r2SCAN+rVV10 run on pristine Ru(0001), H2 adsorbed on a full inhibitor layer of methanethiol (bound by MeSH → CH3S* + ½ H2; 6.3 per nm²), lateral cell area: 1.57 nm² finished: shortest distance from the molecule's H to the surface's S = 3.09 Å, net Bader charge of the adsorbed molecule = -0.02 e